Computed values

We ran r2SCAN on La3Ni3Bi4 (I-43d) and found that its DOS at EF with SOC is 0.92 per eV per atom.